Computed values

## rhombohedral Sn4SiGe3 (#160)
LDA results
lowest q = 0 optical phonon frequency ν_opt (minus sign if imaginary): 34.49 1/cm